- AgInS2 (P3m1): r2SCAN+rVV10 electrons per atom (filled shells, Ag 4d) 9.8, band centre from the Fermi level (filled shells, Ag 4d) -3.65 eV, electrons per atom (filled shells, In 5s) 1.0, band centre from the Fermi level (filled shells, In 5s) -7.50 eV, electrons per atom (filled shells, In 5p) 1.5, electrons per atom (filled shells, S 3p) 4.7
- orthorhombic Ba2AuSnSe5 (Cmc21): r2SCAN+rVV10 electrons per atom (filled shells, Ba 5p) 6.0, band centre from the Fermi level (filled shells, Ba 5p) -12.47 eV, electrons per atom (filled shells, Au 5d) 9.5, band centre from the Fermi level (filled shells, Au 5d) -3.82 eV, electrons per atom (filled shells, Sn 5s) 1.3, band centre from the Fermi level (filled shells, Sn 5s) -7.62 eV
- Ba7Sn3N2 (Cmmm): r2SCAN electrons per atom (filled shells, Ba 5p) 6.0, band centre from the Fermi level (filled shells, Ba 5p) -13.67 eV, electrons per atom (filled shells, Sn 5s) 1.7, band centre from the Fermi level (filled shells, Sn 5s) -6.55 eV, electrons per atom (filled shells, Sn 5p) 3.7, band centre from the Fermi level (filled shells, Sn 5p) -1.17 eV
- tetragonal BaMnFeAs2 (I-4m2): r2SCAN electrons per atom (filled shells, As 4s) 1.7, band centre from the valence band top (filled shells, As 4s) -11.02 eV, electrons per atom (filled shells, As 4p) 4.5, band centre from the valence band top (filled shells, As 4p) -2.97 eV
- monoclinic MgPd4Ga2 (Cc): r2SCAN electrons per atom (filled shells, Pd 4d) 9.4, band centre from the Fermi level (filled shells, Pd 4d) -3.16 eV, electrons per atom (filled shells, Ga 4s) 1.2, band centre from the Fermi level (filled shells, Ga 4s) -7.08 eV, electrons per atom (filled shells, Ga 4p) 2.2, band centre from the Fermi level (filled shells, Ga 4p) -3.69 eV
- triclinic C16H22N10O10 (P-1): r2SCAN+rVV10 electrons per atom (filled shells, N 2p) 2.5, band centre from the valence band top (filled shells, N 2p) -6.75 eV
- CdGaSbO5 (C2/c): r2SCAN electrons per atom (filled shells, Sb 5s) 0.7, band centre from the valence band top (filled shells, Sb 5s) -7.88 eV, electrons per atom (filled shells, Sb 5p) 1.1, band centre from the valence band top (filled shells, Sb 5p) -4.41 eV, electrons per atom (filled shells, O 2p) 5.1, band centre from the valence band top (filled shells, O 2p) -2.16 eV
- monoclinic Nb4Mo2Ge3C3 (C2/c): r2SCAN electrons per atom (filled shells, Nb 4d) 4.1, band centre from the Fermi level (filled shells, Nb 4d) -3.54 eV, electrons per atom (filled shells, Mo 4d) 5.2, band centre from the Fermi level (filled shells, Mo 4d) -3.49 eV, electrons per atom (filled shells, Ge 4s) 1.4, band centre from the Fermi level (filled shells, Ge 4s) -9.15 eV
- tetragonal BaSnSb2 (I4/mcm): r2SCAN+rVV10 electrons per atom (filled shells, Ba 5p) 6.0, band centre from the Fermi level (filled shells, Ba 5p) -13.79 eV, electrons per atom (filled shells, Sn 5s) 1.4, band centre from the Fermi level (filled shells, Sn 5s) -7.67 eV, electrons per atom (filled shells, Sn 5p) 2.4, electrons per atom (filled shells, Sb 5s) 1.7
- trigonal AcPdRuO6 (P-31c): r2SCAN electrons per atom (filled shells, Ru 4d) 5.5, band centre from the valence band top (filled shells, Ru 4d) -4.10 eV, electrons per atom (filled shells, O 2p) 4.7, band centre from the valence band top (filled shells, O 2p) -3.12 eV
- orthorhombic Ba6Ag5Ga (Immm): r2SCAN electrons per atom (filled shells, Ba 5p) 6.0, band centre from the Fermi level (filled shells, Ba 5p) -14.29 eV, electrons per atom (filled shells, Ag 4d) 9.9, band centre from the Fermi level (filled shells, Ag 4d) -4.83 eV, electrons per atom (filled shells, Ga 4s) 1.7, band centre from the Fermi level (filled shells, Ga 4s) -5.53 eV
- triclinic SrMg2(AsO4)2 (P-1): r2SCAN electrons per atom (filled shells, As 4s) 0.5, band centre from the valence band top (filled shells, As 4s) -7.90 eV, electrons per atom (filled shells, As 4p) 1.2, band centre from the valence band top (filled shells, As 4p) -4.38 eV, electrons per atom (filled shells, O 2p) 5.1, band centre from the valence band top (filled shells, O 2p) -2.09 eV
- triclinic C30H24N10O2 (P-1): r2SCAN+rVV10 electrons per atom (filled shells, N 2p) 3.4, band centre from the valence band top (filled shells, N 2p) -4.91 eV
- triclinic C5H11Cl2O3V (P-1): r2SCAN+rVV10 electrons per atom (filled shells, O 2p) 4.4, band centre from the valence band top (filled shells, O 2p) -3.07 eV, electrons per atom (filled shells, Cl 3p) 5.4, band centre from the valence band top (filled shells, Cl 3p) -1.76 eV
- ZrRh3Si2 (C2/m): r2SCAN electrons per atom (filled shells, Zr 4d) 2.9, band centre from the Fermi level (filled shells, Zr 4d) -2.50 eV, electrons per atom (filled shells, Rh 4d) 8.4, band centre from the Fermi level (filled shells, Rh 4d) -3.13 eV, electrons per atom (filled shells, Si 3p) 2.8, band centre from the Fermi level (filled shells, Si 3p) -4.08 eV
- hexagonal Zr2NiZn3 (P63/mmc): r2SCAN electrons per atom (filled shells, Zr 4d) 3.4, band centre from the Fermi level (filled shells, Zr 4d) -1.66 eV, electrons per atom (filled shells, Ni 3d) 8.9, band centre from the Fermi level (filled shells, Ni 3d) -1.84 eV, electrons per atom (filled shells, Zn 3d) 9.9, band centre from the Fermi level (filled shells, Zn 3d) -7.28 eV
- tetragonal Ag4ZnSn (P4/mmm): r2SCAN electrons per atom (filled shells, Ag 4d) 9.9, band centre from the Fermi level (filled shells, Ag 4d) -4.98 eV, electrons per atom (filled shells, Zn 3d) 10, band centre from the Fermi level (filled shells, Zn 3d) -7.79 eV, electrons per atom (filled shells, Sn 5s) 1.6, band centre from the Fermi level (filled shells, Sn 5s) -7.08 eV
- KBa2Bi2O7 (I4mm): r2SCAN electrons per atom (filled shells, Bi 6p) 1.1, band centre from the Fermi level (filled shells, Bi 6p) -5.24 eV, electrons per atom (filled shells, O 2p) 5.1, band centre from the Fermi level (filled shells, O 2p) -3.18 eV
- orthorhombic Ca2ThH8 (Immm): r2SCAN electrons per atom (filled shells, Th 6d) 2.7, band centre from the valence band top (filled shells, Th 6d) -2.61 eV, electrons per atom (filled shells, Th 5f) 0.6, band centre from the valence band top (filled shells, Th 5f) -1.22 eV, electrons per atom (filled shells, H 1s) 1.3, band centre from the valence band top (filled shells, H 1s) -2.37 eV
- YScIn (P63/mmc): r2SCAN electrons per atom (filled shells, In 5p) 2.8, band centre from the Fermi level (filled shells, In 5p) -1.72 eV
- triclinic Au8In2Bi (P-1): r2SCAN electrons per atom (filled shells, Bi 6s) 1.9, band centre from the Fermi level (filled shells, Bi 6s) -10.86 eV, electrons per atom (filled shells, Bi 6p) 3.3, band centre from the Fermi level (filled shells, Bi 6p) -3.51 eV
- rhombohedral Sc4Pt3Ge (R-3m): r2SCAN electrons per atom (filled shells, Sc 3d) 1.8, band centre from the Fermi level (filled shells, Sc 3d) -2.92 eV, electrons per atom (filled shells, Pt 5d) 9.0, band centre from the Fermi level (filled shells, Pt 5d) -3.81 eV, electrons per atom (filled shells, Ge 4s) 1.5, band centre from the Fermi level (filled shells, Ge 4s) -9.04 eV
- Ag4Cu2F9 (C2/c): r2SCAN+U electrons per atom (filled shells, Ag 4d) 9.8, band centre from the Fermi level (filled shells, Ag 4d) -1.53 eV, electrons per atom (filled shells, Cu 3d) 9.1, band centre from the Fermi level (filled shells, Cu 3d) -3.69 eV, electrons per atom (filled shells, F 2p) 5.7, band centre from the Fermi level (filled shells, F 2p) -3.94 eV
- orthorhombic Ag5Zn6Ga (Immm): r2SCAN electrons per atom (filled shells, Ga 4p) 3.3, band centre from the Fermi level (filled shells, Ga 4p) -3.86 eV
- orthorhombic Li7AuN2 (Cmmm): r2SCAN electrons per atom (filled shells, Au 5d) 9.9, band centre from the valence band top (filled shells, Au 5d) -3.54 eV, electrons per atom (filled shells, N 2p) 4.9, band centre from the valence band top (filled shells, N 2p) -0.90 eV
- triclinic BaAgCr2O8 (P-1): r2SCAN electrons per atom (filled shells, O 2p) 4.7, band centre from the valence band top (filled shells, O 2p) -2.82 eV
- MgPd4Cu3 (P4/mmm): r2SCAN electrons per atom (filled shells, Pd 4d) 9.6, band centre from the Fermi level (filled shells, Pd 4d) -2.69 eV, electrons per atom (filled shells, Cu 3d) 9.8, band centre from the Fermi level (filled shells, Cu 3d) -2.07 eV
- Tl6Ge2O7 (P-3): r2SCAN electrons per atom (filled shells, Tl 6s) 1.7, band centre from the valence band top (filled shells, Tl 6s) -3.79 eV, electrons per atom (filled shells, Tl 6p) 0.7, band centre from the valence band top (filled shells, Tl 6p) -2.71 eV, electrons per atom (filled shells, Ge 4s) 0.5, band centre from the valence band top (filled shells, Ge 4s) -7.57 eV
- rhombohedral AgCu3Se3 (R-3): r2SCAN electrons per atom (filled shells, Ag 4d) 9.8, band centre from the Fermi level (filled shells, Ag 4d) -3.79 eV, electrons per atom (filled shells, Cu 3d) 9.7, band centre from the Fermi level (filled shells, Cu 3d) -2.52 eV, electrons per atom (filled shells, Se 4p) 4.8, band centre from the Fermi level (filled shells, Se 4p) -3.46 eV
- trigonal TlInPaCl6 (P-31c): r2SCAN+rVV10 electrons per atom (filled shells, Pa 6d) 2.1, electrons per atom (filled shells, Pa 5f) 1.8, band centre from the valence band top (filled shells, Pa 5f) -1.55 eV, electrons per atom (filled shells, Cl 3p) 5.3, band centre from the valence band top (filled shells, Cl 3p) -4.15 eV
- trigonal LiMnFeF6 (P321): r2SCAN+U electrons per atom (filled shells, Mn 3d) 5.1, band centre from the valence band top (filled shells, Mn 3d) -1.68 eV, electrons per atom (filled shells, Fe 3d) 5.5, band centre from the valence band top (filled shells, Fe 3d) -6.80 eV, electrons per atom (filled shells, F 2p) 5.7, band centre from the valence band top (filled shells, F 2p) -4.26 eV
- triclinic WNCl3 (tungsten(VI) nitride chloride) (P-1): r2SCAN+rVV10 electrons per atom (filled shells, W 5d) 3.6, band centre from the valence band top (filled shells, W 5d) -3.55 eV, electrons per atom (filled shells, N 2p) 3.8, band centre from the valence band top (filled shells, N 2p) -2.86 eV, electrons per atom (filled shells, Cl 3p) 5.3, band centre from the valence band top (filled shells, Cl 3p) -1.93 eV